First-principles data

crystal & space group & functional & transverse sound velocity vt of the polycrystalline aggregate [km/s] & Debye temperature (elastic) [K] \\
\hline
Sc2Se2O6ClF & Pm & PBEsol & 2.472 & 322.3 \\